DFT results

Ge(110), with one H on each top Ge atom, after replacing 8.8 H per nm² by Br, reaction H(surface) + HBr(g) → Br(surface) + H2(g), 1.36 nm² cell by r2SCAN+rVV10 (remark: this method missed its lab check on metals; a rebuilt layer, which a real surface needn't reach) -> average ΔE of reaction over the coverage range from zero to the present coverage -0.63 eV, mean reaction energy between 6.6 nm⁻² and this coverage -0.34 eV